Nb₃Te₄ in Pm3̄m (wavelength: 633, thickness: 10) was studied in DFT-PBEsol, where its chroma C* equals 12, its solar absorptance α_s (flat surface) equals 33 %, its T_vis (daylight, 10 nm thick film) equals 37 %, its hyperbolic bandwidth equals 0.00 eV, its ΔR between polarizations at 633 nm equals 0 points and its a* − b* equals -14.
Within DFT-PBE, Li₂Pd₂Sn in R3̄m (wavelength: 633, thickness: 10) is found to have a chroma C* of 12, a solar absorptance α_s (flat surface) of 29 %, a VLT of a 10 nm film of 47 % and a hyperbolic bandwidth of 0.00 eV.